Q: What does DFT-r2SCAN give for Ba3SrTa2O9 [P63/mmc]?
A: The nearest-neighbour Ta–O distance is 1.88 Å, the nearest-neighbour Sr–O distance is 2.43 Å and the nearest-neighbour Ba–O distance is 2.78 Å.

Task: estimate the r²SCAN + spin-orbit coupling result for electrons in CaSn(AsO4)2 [C2/m].
Answer: maximum PF/τ at room temperature 2.9 ×10¹⁰ W/(m K² s), maximum PF/τ at 600 K 7.8 ×10¹⁰ W/(m K² s) and maximum PF/τ at 900 K 14 ×10¹⁰ W/(m K² s)

Q: What does DFT-r2SCAN give for Be2Si2AsP3 [C2]?
A: The NLO coefficient d_powder is 18.3 pm/V, the largest nonlinear optical coefficient d with fundamental and second harmonic polarised in the same direction is 26.5 pm/V and the Miller's rule coefficient Δ is 0.037 pm/V.

Task: estimate the DFT-r2SCAN result for alpha-SrUO4 (T = 300 K).
Answer: third- to second-order force ratio F3/F2 in percent at classical thermal displacements 13, four-phonon percentage of the total scattering rate of heat-carrying phonons 4 and Wigner coherence term as a percentage of total κL 3